DFT results

| formula | symmetry | method | result |
|---|---|---|---|
| tetragonal Ca2Mn3As2O2 | I-4m2, #119 | vdW-DF | density of states within about 0.2 eV of the Fermi level 0.479 states/eV per atom; spin polarisation near the Fermi level -32.71 %; largest spin moment on one atom 3.854 μB |
| monoclinic In4Se3S | Cm, #8 | DFT-LDA | formation energy -0.50 eV per atom |